DFT results

AgTlI₂(100) slab (I4/mcm), 8.2 Å thick film by DFT (r2SCAN) → E_surf 0.14 J m⁻²
Ga₅P₂As₂Sb(100) slab (C2), 17.9 Å thick film by DFT-LDA (remark: doubtful: it includes the strain energy of another functional's geometry) → E_surf 1.10 J m⁻²
IrB3 (P63/mmc), (11-20) surface, 7.3 Å film by TM (remark: doubtful: it includes the strain energy of another functional's geometry) → E_surf 2.44 J m⁻²
MgRuRhSi(110) slab (F4̄3m), 6.3 Å thick film by SevenNet-l3i5 (machine-learned potential) → E_surf 1.52 J m⁻²
AuSb(112̄0) slab (R3̄m), 8.2 Å thick film by hybrid DFT (HSE06) (remark: doubtful: it includes the strain energy of another functional's geometry) → E_surf 0.34 J m⁻²
Hf₃Co₂Cu(110) slab (P4/mmm), 4.4 Å thick film by DFT (PBEsol) → E_surf 1.78 J m⁻²
In3PSb2 (P-3m1), (11-20) surface, 4.0 Å film by hybrid DFT (HSE06) (remark: doubtful: it includes the strain energy of another functional's geometry) → E_surf 0.21 J m⁻²
Ni2GaGe2 (Pmmn), (100) surface, 6.0 Å film by r2SCAN+rVV10 → E_surf 1.17 J m⁻²
TlMnSbI₆(112̄0) slab (P312), 11.3 Å thick film by hybrid DFT (HSE06) → E_surf 0.09 J m⁻²
Cd₃Hg₂Se₅(112̄0) slab (R3m), 8.6 Å thick film by DFT (PBEsol) → E_surf 0.27 J m⁻²
HfNbTi₃C₅(110) slab (I4mm), 8.8 Å thick film by mBEEF (remark: doubtful: it includes the strain energy of another functional's geometry) → E_surf 1.51 J m⁻²
Co₃Ag₂Al(100) slab (C2/m), 4.1 Å thick film by SOGGA (remark: doubtful: it includes the strain energy of another functional's geometry) → E_surf 2.01 J m⁻²